Within DFT (r2SCAN), a neutral rhodium vacancy in MgRh₂NiC (P4/mmm, #123) (30-atom cell) is found to have an average outward displacement of the defect's nearest neighbors of -0.091 Å and a maximum host-atom displacement of 0.156 Å.
Within DFT (r2SCAN), a neutral magnesium vacancy in MgLaCuZn (F4̄3m, #216) (32-atom cell) is found to have an average outward displacement of the defect's nearest neighbors of 0.142 Å and a maximum host-atom displacement of 0.179 Å.
Within r²SCAN+D3(BJ), a neutral Te-on-Bi antisite in MgBi2Te4 (R-3m) (28-atom cell) is found to have an average outward displacement of the defect's nearest neighbors of 0.080 Å and a maximum host-atom displacement of 0.190 Å.
Within DFT (r2SCAN), a neutral zirconium vacancy (site 1 of 2) in Zr₂WMoC₄ (P2/m, #10) (32-atom cell) is found to have an average outward displacement of the defect's nearest neighbors of 0.023 Å and a maximum host-atom displacement of 0.173 Å.
Within DFT (r2SCAN), a neutral platinum antisite on the nickel site (site 2 of 3) in CoPt₆Ni₅ (P4/mmm, #123) (48-atom cell) is found to have an average outward displacement of the defect's nearest neighbors of 0.043 Å and a maximum host-atom displacement of 0.079 Å.
A neutral silicon vacancy (site 4 of 7) in SnSi₁₃ (Imm2, #44) (28-atom cell) was studied in DFT (r2SCAN), where its average outward displacement of the defect's nearest neighbors equals -0.388 Å and its maximum host-atom displacement equals 1.399 Å.
Within DFT (r2SCAN), a neutral phosphorus vacancy in LaCo₂SiP (I4mm, #107) (25-atom cell) is found to have an average outward displacement of the defect's nearest neighbors of 0.225 Å and a maximum host-atom displacement of 0.225 Å.
Within DFT (PBEsol), a neutral C vacancy (next to 3 Cr) in Cr2Hf2C3 (R3m) (28-atom cell) is found to have an average outward displacement of the defect's nearest neighbors of -0.130 Å and a maximum host-atom displacement of 0.130 Å.
Within DFT (r2SCAN), a neutral Ta-on-Ir antisite in TaIrCu4 (F-43m) (24-atom cell) is found to have an average outward displacement of the defect's nearest neighbors of 0.011 Å and a maximum host-atom displacement of 0.081 Å.
A neutral cadmium vacancy (site 2 of 3) in Cd₃Hg₃SeTe₅ (P3m1, #156) (36-atom cell) was studied in DFT (r2SCAN), where its average outward displacement of the defect's nearest neighbors equals -0.227 Å and its maximum host-atom displacement equals 0.251 Å.
A neutral indium vacancy (next to 3 Ag and 6 In) in Au₃Ag₃In₂ (P3m1, #156) (32-atom cell) was studied in DFT (r2SCAN), where its average outward displacement of the defect's nearest neighbors equals -0.026 Å and its maximum host-atom displacement equals 0.548 Å.
A neutral As vacancy (site 3 of 3) in InAl6P4As3 (R3m) (42-atom cell) was studied in DFT (r2SCAN), where its average outward displacement of the defect's nearest neighbors equals -0.245 Å and its maximum host-atom displacement equals 0.542 Å.
A neutral selenium vacancy in SbSeCl (P2₁/m, #11) (24-atom cell) was studied in rVV10, where its average outward displacement of the defect's nearest neighbors equals -0.229 Å and its maximum host-atom displacement equals 0.447 Å.
Within DFT (PBEsol), a neutral indium vacancy (site 8 of 8) in In₈P₃As₂Sb₃ (Cm, #8) (48-atom cell) is found to have an average outward displacement of the defect's nearest neighbors of -0.345 Å and a maximum host-atom displacement of 0.415 Å.
A neutral aluminum antisite on the indium site (site 1 of 3) in In₅AlAs₆ (R3, #146) (24-atom cell) was studied in DFT (r2SCAN), where its average outward displacement of the defect's nearest neighbors equals -0.141 Å and its maximum host-atom displacement equals 0.151 Å.
Within DFT (r2SCAN), a neutral tantalum antisite on the titanium site (site 4 of 4) in Ti₄TaRu₃Cu₂ (Cm, #8) (30-atom cell) is found to have an average outward displacement of the defect's nearest neighbors of 0.015 Å and a maximum host-atom displacement of 0.072 Å.